YH2 contact on F-terminated diamond(111); DFT-r2SCAN; interfacial energy -4.87 J/m2